First-principles data

Q: What does transition-state theory on r2SCAN+rVV10 (no better than guessing on published processes) give for the initial uptake of dichlorobis(cyclopentadienyl)hafnium with no inhibitor on amorphous MoO3 with 4.1 OH per nm² (a model of molybdenum's native oxide) versus amorphous SiO2 with 4.1 OH per nm² (precursor at 10 Pa) (remark: this method missed its lab check on sticking probabilities; first steps on ideal surfaces, not a film's selectivity; one patch of a glass that a learned potential made; the limits are for a further step that takes 1 s or no time; the reference surface relaxed to a lower form; the slab has a lower form; this approach missed its lab check on selectivity; uptake on SiO2 may be too low; uptake on oxidised Mo is rough)?
A: The lower limit of log10(uptake rate on oxidized Mo / uptake rate on SiO2) at 150 °C is 0.0 and the log10 of the oxidized-Mo/SiO2 uptake rate ratio, upper limit, at 150 °C is 2.0.